We ran r2SCAN on a S(N) center (site 5 of 6) in Al₃GaSc₂N₆ (P3m1, No. 156) (1 out of 24) (remark: doubtful: it includes the strain energy of another functional's geometry) and found that its ΔE_sub is 2.97 eV.